Simulation summary

[HISS] ordered In0.75Al0.25Bi in R3m: computed bandgap = 0.00 eV